r²SCAN gives a CuAl/3C-SiC(001) Schottky contact a specific interfacial energy of 2.20 J m⁻². r²SCAN predicts that a Lu$_{3}$Si$_{5}$/BP(001) Schottky contact has a specific interfacial energy of 0.54 J m⁻². r²SCAN predicts that VNi2 on ZnTe(001) has a specific interfacial energy of 1.33 J m⁻². r²SCAN gives a Zr$_{2}$Ni/AlN(000$\bar{1}$) Schottky contact a specific interfacial energy of 1.44 J m⁻². r²SCAN gives a LaSi/diamond(110) Schottky contact a specific interfacial energy of 3.67 J m⁻². r²SCAN predicts that Bi on InAlAs2(110) has a specific interfacial energy of 0.52 J m⁻². r²SCAN predicts that a HfAl$_{3}$/GaP(001) Schottky contact has a specific interfacial energy of 0.82 J m⁻². r²SCAN gives VNi3 on AlGaN2(000-1) a specific interfacial energy of 1.94 J m⁻².